an O vacancy with added 2 H near the interface of amorphous Al2O3 on bixbyite In2O3(001), 0.0 Å into the bixbyite In2O3 from interface 1 by HISS (remark: one site in one model; the passivant doesn't stay bonded at the defect; a nearby site is lower; a lower state of another sort isn't counted; its depth differs with its charge; the same calculation in HSE06 missed its lab check) → E(+4/+2) − E_V in bixbyite In2O3 2.02 eV